r2SCAN+U gives Mn6V2O11 (P-1, triclinic) a ΔHf of -2.1 eV/atom.